First-principles data

Calculations on La4In3Si in Pmm2, orthorhombic with DFT-r2SCAN yield a D(E_F) of 0.51 per eV per atom.